Simulation summary

Task: estimate the ωB97M-V//r2SCAN+rVV10 result for the etch step (*Ge)(*GeF)2GeF + NH3(g) → (*Ge)(*GeF)2Ge(NH2) + HF(g) (NH3 replacing F) on Ge(110), with one F on each top Ge atom (1.36 nm² cell) (remark: not checked against measurements).
Answer: adsorption energy before reaction (negative if bound) -0.92 eV, reaction energy (from the separated reactants to the separated products) 0.09 eV, reaction energy (from the separated reactants to the separated products, at the best site found) 0.04 eV, reaction energy (from the separated reactants to the adsorbed products, before desorption) -0.29 eV and desorption energy of the gaseous product 0.38 eV

Q: What does HSE06-D3(BJ)//r2SCAN+rVV10 with a ωB97M-V cluster correction give for the reaction O-GaEt2* + H2 → O-GaHEt* + C2H6 (co-reactant's ligand exchange; following O-H* + GaEt3 → O-GaEt2* + C2H6; the grafted Ga is bonded to one O and one OH of the surface) on α-cristobalite SiO2(101) with 4.9 single silanols per nm² (1.63 nm² cell) (remark: not checked against measurements)?
A: The adsorption energy before reaction (negative if bound) is -0.08 eV, the reaction energy (from the separated reactants to the separated products) is -0.42 eV, the reaction energy (from the separated reactants to the adsorbed products, before desorption) is -0.69 eV and the desorption energy of the gaseous product is 0.27 eV.